Calculated properties

| Compound | Symmetry | Case | experiment | Method | Remark | Result |
|---|---|---|---|---|---|---|
| ScGa3O6 | Cm | neutral Ga vacancy (site 1 of 3), 30-atom cell | - | r2SCAN | - | calculated widest gap near the Fermi level 2.317 eV; calculated gap between filled and empty levels 0.237 eV |
| HfZr$_{2}$W$_{3}$N$_{6}$ | P-6, no. 174 | - | - | PBEsol | - | density of states within about 0.4 eV of the Fermi level 0.134 states/eV per atom; energy of mixing from HfWN2 and ZrWN2 in the P-6 structure 8.173 meV/atom |
| RhMnS4 | P21/c | - | - | PET-OMat-S (machine-learned potential) | - | shear modulus (Hill average) 124.4 GPa; Young's modulus (Hill average) 295.4 GPa; Poisson's ratio (Hill average) 0.187; longitudinal speed of sound in a polycrystal 7.646 km/s; transverse speed of sound in a polycrystal 4.744 km/s; elastic Debye temperature 641.2 K |
| chromium dioxide (CrO$_{2}$) | - | slab cut parallel to the (001) plane, slab thickness of about 7 Å | - | r2SCAN | - | largest spin moment on one atom 2.773 μB |
| ordered In$_{0.5}$Ga$_{0.5}$P | Pmc2$_{1}$, no. 26 | - | - | PET-OMat-S (machine-learned potential) | - | energy of formation -0.31 eV per atom |
| MoAl$_{5}$(10-10) surface | P6$_{3}$22, no. 182 | film thickness 4.2 Å | - | r2SCAN | - | surface energy 2.00 J/m² |
| Ni$_{3}$Pt$_{5}$GeSi$_{7}$ | Pm, no. 6 | - | - | r2SCAN | - | density of states within about 0.4 eV of the Fermi level 0.271 states/eV per atom; energy of mixing from Ni8GeSi7 and Pt8GeSi7 in the Pm structure -1.474 meV/atom |
| ordered Si$_{0.5}$Ge$_{0.5}$O$_{2}$ | Cmmm, no. 65 | V$_\text{Ge}^{×}$ center, 24-atom cell, chemical potentials of the pure elements | - | PBE | - | defect formation energy 10.33 eV |
| Pt2Sn3 | P63/mmc | neutral Sn vacancy (10-fold site), 30-atom cell, Pt-rich | - | PBE | doubtful: it includes the strain energy of another functional's geometry | defect formation energy 0.20 eV |
| BeZnSe2 | P3m1 | (11-20) surface, 5.8 Å film | - | HSE06@PBE | - | electron affinity 3.24 eV |
| zircon (ZrSiO$_{4}$) | - | - | band gap = 6.5 eV (body-centred tetragonal, approximate experimental value) | HSE06@PBE | - | calculated band gap 6.89 eV |
| Co$_{2}$Ni$_{3}$Cu$_{2}$(11-20) surface | R3m, no. 160 | film thickness 6.2 Å | - | EAM (force field) | - | surface energy 2.01 J/m² |
| gallium phosphide (GaP) | C2/m, no. 12 | V$_\text{P}^{×}$ center, (11-20) biaxial strain ε = -1%, 36-atom cell, Ga-rich limit | - | PBEsol | - | defect formation energy 1.88 eV |
| NbWN2I2 | Cm | - | - | PBE+D3(BJ) | - | mean spacing of the layers 5.909 Å |
| GaAl2P3 | Imm2 | (010) surface, 5.8 Å film | - | HSE06@PBE | - | ionization potential 5.98 eV |
| InTe | P63/mmc | sheet, 1 layer | - | PBE+D3(BJ) | - | cleavage energy 0.30 J/m² |